First-principles data

Task: estimate the HSE06 hybrid DFT result for the (010) surface of Rh2S3 (space group Pbcn) (6.0 Å film) (remark: doubtful: it includes the strain energy of another functional's geometry).
Answer: surface energy per unit area 1.24 J/m²

Q: What does GAM give for tetragonal BaNiGa3 (1 0 0) (space group I4mm) (d_slab = 8.8 Å) (remark: doubtful: it includes the strain energy of another functional's geometry)?
A: The surface energy per unit area is 0.58 J/m².